DFT results

CoCu₂Ni₂ in R3m by EAM (force field) → Voigt–Reuss–Hill shear modulus 68.85 GPa, modulus of elasticity (Hill average) 178.7 GPa, elastic modulus C11 269.1 GPa, elastic modulus C12 103.1 GPa, elastic modulus C13 76.96 GPa, elastic modulus C33 275.1 GPa